DFT results

Crystal & System & Method & Remark & Result \\
\hline
hydrated C$_2$H$_5$O$_2$⁻ ion in solution & singlet, protonated at alcohol O; ligand, in any protonation state: ethylene glycol & B3LYP-D4/C-PCM with 12 explicit outer waters & - & average number of solute–outer water hydrogen bonds with the solute as donor 1; avg. no. of H-bonds accepted from outer H₂O 5.3 \\
Pca2_1 HfO$_2$:(La,Sc) with 6.25% La and 6.25% Sc on the cation sublattice and 3.12% charge-compensating V_O on the O sublattice & zero external stress, single Hf$_{28}$La$_2$Sc$_2$O$_{62}$ SQS cell, concerted ferroelectric switching via tetragonal geometry & PBEsol & not checked against measurements; the tetragonal structure is no minimum here, so the path may pass by others & ΔE$_{sw}$ (switching barrier) 65.0 meV per formula unit; energy difference between the reversed and initial states at fixed dopant positions 37.3 meV per formula unit; spontaneous polarisation along c, taken as half the switched charge 45.0 μC cm⁻² \\
amorphous phase of InGaZnO$_4$ (3 K/ps quench) & Ga atom (bonded to 5 O; 3.89 Å from the defect) at an O vacancy (charge +2; the missing O was bonded to 1 In, 1 Ga and 2 Zn; nearest metals Ga at 1.9 Å, In at 2.1 Å, Zn at 2.5 Å, Zn at 2.5 Å and In at 3.7 Å) & LAK on r2SCAN geometries & such values missed their lab check; a learned potential made the glass & ⁷¹Ga NMR quadrupolar coupling parameter C_Q 21.5 MHz \\
isolated system of one neutral arsenic atom and one neutral platinum atom & lowest-energy electronic state found & scalar-relativistic r2SCAN & - & ε$_{HOMO}$(R = 1.4 Å) -4.35 eV; ε$_{HOMO}$(R = 1.5 Å) -4.36 eV; ε$_{HOMO}$(R = 1.6 Å) -4.43 eV; ε$_{HOMO}$(R = 1.8 Å) -4.65 eV; ε$_{HOMO}$(R = 2 Å) -4.92 eV \\
monoclinic hafnium(IV) oxide & silver on the hafnium site, total magnetic moment 0 μB for q = -1 and 1 μB for q = -2 & DD-r2SCAN & such barriers missed their lab check, and real ones can be far lower & classical thermal barrier for electron capture from the 1D configuration-coordinate model, starting charge state -1 1.96 eV; Marcus electron-capture barrier, q = -1 1.72 eV \\
RhO(chd) adsorbed on Rh(111) & chd: 1,3-cyclohexadiene & rev-vdW-DF2 & this method missed its lab check & formation energy w.r.t. Rh(s) + CH$_4$(g) + H$_2$O(g) + H$_2$(g) 5.93 eV \\
β-Si$_3$N$_4$ (0001) surface with NH$_2$ and NH densities of 6.0 and 6.0 nm⁻², respectively & reaction N-H* + SiMe3Cl → N-SiMe2Cl* + CH4 (first ligand exchange), 1.50 nm² simulation cell & transition-state theory on rev-vdW-DF2//r2SCAN+rVV10 & r2SCAN+rVV10 missed its lab check on barriers; a higher saddle may lie on the way & log10(rate/s⁻¹) per free site from the gas at 1 Torr, 100 °C -24.7; log10(rate/s⁻¹) per free site from the gas at 1 Torr, 200 °C -19.6; log10(rate/s⁻¹) per free site from the gas at 1 Torr, 300 °C -16.3; log10(rate/s⁻¹) per free site from the gas at 1 Torr, 400 °C -13.9; log10 of the rate constant in s⁻¹ from the adsorbed state at 100 °C -17.8; log10 of the rate constant in s⁻¹ from the adsorbed state at 200 °C -11.8 \\
Ca-Sn co-doped wurtzite GaN with 25% Ca and 25% Sn on the cation sites & fully relaxed, single Ga$_{24}$Ca$_{12}$Sn$_{12}$N$_{48}$ SQS, single domain & r2SCAN & the same calculation in r2SCAN+rVV10 missed its lab check; the gap is narrow, which makes responses unsure & d$_{33}$ 9.4 pm/V; d$_{31}$ -4.3 pm/V; d$_{15}$ -5.2 pm/V; d33,f piezo coefficient of a clamped thin film (c-axis direction) 5.63 pm/V \\
reaction dmap* → CH3N(CH3)CH2C(CH3)O* + H* on Ni/Si-terminated NiSi(010) (axes b < a < c) & dmap: 1-dimethylamino-2-propoxide & rev-vdW-DF2 & this method missed its lab check; the barrier may be too low, as DFT didn't follow the whole path & reaction barrier measured from the adsorbed reactant 1.04 eV \\
an isolated pair of neutral Cl and Lu atoms & lowest electronic state found, head-on collision, by centre-of-mass energy & scalar-relativistic ωB97M-V & not checked against measurements & distance of closest approach r$_0$ at E = 1000 eV 0.581 Å; distance of closest approach r$_0$ at E = 3000 eV 0.4122 Å \\
scandium-doped HfO$_2$ in the polar Pca2_1 phase, Sc on 6.25% of cation sites with compensating V_O on 1.56% of O sites & on a (001) polar-phase template at -3% epitaxial strain, in its own energetically favored orientation, one Hf$_{30}$Sc$_2$O$_{63}$ quasirandom configuration & PBEsol & not checked against measurements & shortest axis of the pseudocubic unit cell 4.867 Å; intermediate-length cell edge in the pseudocubic setting 5.064 Å; largest of the three pseudocubic cell lengths 5.282 Å \\
bare RuAl(110) & Ru atom (in C10H9Ru; bonded to 8 C, and to 2 Al and 2 Ru of the surface) of reacted RuCp2 (split into C10H9Ru (on Al and Ru) and H (on Ru)), coverage 1.00 per nm² & r2SCAN on r2SCAN+rVV10 geometries & other products may be lower & Q$_{Bader}$ of Ru (ground state) 0.12 e; final-state Bader charge of Ru, including the core-hole charge -0.11 e; Bader electrons gained by the adsorbate upon core-hole creation (overestimates the charge transfer) 0.92 \\